Computed values

* chlorine at the coincidence-lattice interface between the (111) face of Rh and the (001) face of TiN, Γ = 1/1.00 atoms/nm², 16:11 interface supercell, twisted by 4.3°, TiN lattice strained 2.4% and -0.8%: DFT-r2SCAN (remark: not checked against measurements; an idealized interface, with no sites tried inside the TiN; the host has moments that may be an artifact) free-surface segregation energy of a solute from a substitutional site in bulk Rh to the Rh fracture surface (negative if bound) -5.00 eV
* reaction Ni(Cp)* → Ni(cyclo[CCHCHCHCH])* + H* on Ni/Si-terminated NiSi(010) (axes b < a < c): harmonic transition-state theory on RPBE//rev-vdW-DF2 lg(k_fwd/s⁻¹) at 200 °C 0.2, lg(k_fwd/s⁻¹) at 300 °C 2.5, lg(k_fwd/s⁻¹) at 400 °C 4.2, log10 of the backward rate constant in site⁻¹ s⁻¹ at 300 °C and unit coverages 2.5
* amorphous HfO2 surface bearing 6.7 OH groups per nm², reaction [C4H10O3P]H* + MoCl5 → [C4H10O3P]MoCl4* + HCl at a full inhibitor layer of butylphosphonic acid (bound by BuPO3H2 + OH* → PC4H10O3* + H2O; 3.3 per nm²), cell footprint 1.19 nm²: rev-vdW-DF2//r2SCAN+rVV10 (remark: not checked against measurements; an unconfirmed saddle; one patch of a glass that a learned potential made) saddle-point energy relative to the isolated reactants 0.37 eV, E_a from the adsorbed state 0.89 eV
* tetragonal Nb5Ge3, r2SCAN-relaxed structure: DFT-r2SCAN areal ballistic conductance for transport normal to the (001) plane 0.285 ×10¹⁵ S/m², areal ballistic conductance for transport normal to the (100) plane 0.345 ×10¹⁵ S/m², areal ballistic conductance for transport normal to the (110) plane 0.359 ×10¹⁵ S/m², areal ballistic conductance for transport normal to the (101) plane 0.315 ×10¹⁵ S/m², areal ballistic conductance for transport normal to the (111) plane 0.328 ×10¹⁵ S/m²
* amorphous InGaZnO4 (cooled at 270 K/ps), Zn atom (bonded to 5 O at 1.95 to 2.29 Å), defect-free, quenched sample 3: LAK on r2SCAN geometries (remark: such values missed their lab check; a learned potential made the glass; the sign means little, as η is near 1) ⁶⁷Zn NMR quadrupolar coupling parameter C_Q 22.1 MHz
* polar dissociation of an isolated RuO2F molecule to RuOF⁺ and O⁻ by electron impact: PBE0-D3(BJ)//ωB97X-D3(BJ) (remark: not checked against measurements) thermochemical onset at 0 K 12.41 eV
* 4H-SiC, Fe atom occupying a Si lattice site (FeSi), 4H polytype, Si(h) site, q = +1, 1 unpaired electron, no phonon-carrier scattering, defect concentration 1×10²⁰ cm⁻³, directionally averaged: r2SCAN + T-matrix and Boltzmann transport (remark: this method missed its lab check on dopants that give free carriers; the defect's scattering is probably a little low; leaves out scattering by the defect's spin or reorientation) κ_L (300 K, defect IFC perturbation only) 324 W m⁻¹ K⁻¹
* O vacancy near the interface of SiO2 on the polar faces of GaN, 1.2 Å into amorphous SiO2 from interface 1 (Ga face, (0001), of GaN), site bonded to 1 Ga + 1 Si: DFT-HSE06 (remark: one site in one model) M_tot (spin) for charge state +1 1 μB, shortest Si-Ga distance across the vacancy in charge state +1 4.28 angstrom, largest Hirshfeld atomic magnetic moment, on Ga, in charge state +1 0.55 μB
* one Hf atom on free-standing graphene with a six-atom hole (one ring): r2SCAN+rVV10 (remark: not checked against measurements; the atom falls into the opening, which then holds it; leaving the opening costs more) through-plane migration barrier across the sheet from the landing site 0.00 eV
* non-crystalline In-Zn oxide of metal composition In:Zn = 1:3, In atom (bonded to 6 O; 3.32 Å from the defect) at an O vacancy (charge 0; the missing O was bonded to 1 In and 3 Zn; nearest metals Zn at 1.7 Å, Zn at 1.8 Å, In at 2.0 Å, Zn at 2.4 Å and In at 3.3 Å): HSE06 on r2SCAN geometries (remark: such values missed their lab check, which had only other elements; a learned potential made the glass; the sign means little, as η is near 1) quadrupole coupling constant C_Q of ¹¹⁵In 147 MHz
* SiH2(NMe2)2 adsorbed on Ru(0001), with a quarter layer of O in hcp hollows (2×2), coverage 0.99 per nm², reacted: split into SiC4H12N2 (on O and Ru) and 2 × H (on Ru), 2 Si-H bonds opened: r2SCAN+rVV10 (remark: not checked against measurements; other products may be lower) reactive adsorption energy E_ads vs. gas-phase adsorbate (more negative = stronger binding) -3.51 eV
* gas-phase reaction HfCl4 + HF → HfFCl3 + HCl: PBE0-D3(BJ) transition-state imaginary wavenumber (magnitude) 442 cm⁻¹, transition-state F-H bond length (bond being broken) 1.198 angstrom, transition-state Hf-Cl bond length (bond being broken) 2.637 angstrom, transition-state Cl-H bond length (bond being formed) 1.503 angstrom, transition-state Hf-F bond length (bond being formed) 2.079 angstrom
* alpha-quartz SiO2 (P3221, #154), Mg–H defect pair (Mg_Si–H_i), charge -1, C1 symmetry, local vibrational mode: the 3rd highest of 3, mostly of atoms other than the defect's H, in a phonon gap: RPBE at r2SCAN's lattice (remark: its lab check passed, but had no case like this) harmonic frequency calculated in the 72-atom host supercell with one k-point 880 cm⁻¹
* F on O's site in amorphous In-Ga-Zn oxide (In:Ga:Zn = 1:4:1), Fermi level at the conduction band minimum, against ½F2 and ½O2: DFT-r2SCAN (remark: a learned potential made the glass; not checked against measurements) site-to-site variation (standard deviation) of ΔH_f for the defect with charge +1 0.40 eV
* wurtzite GaN, (0001) film at -1% biaxial strain: DFT (LDA) (remark: the same calculation in r2SCAN+rVV10 missed its lab check) optical dielectric constant normal to the c-axis 5.56, out-of-plane optical dielectric constant (parallel to c) 5.82
* bare TiN(100), reaction MoF6 → MoF6* (between the inhibitors) at a full inhibitor layer of aniline (bound by aniline → C6H6N* + ½ H2; 4.5 per nm²), less one molecule per cell,, 1.78 nm² cell: optB88-vdW//r2SCAN+rVV10 (remark: not checked against measurements) energy of the adsorbed products relative to the separated reactants -3.97 eV